DFT results

Task: estimate the HSE result for L12 PtPd$_3$ (remark: doubtful: it includes the strain energy of another functional's geometry).
Answer: ΔH$_f$ -0.02 eV per atom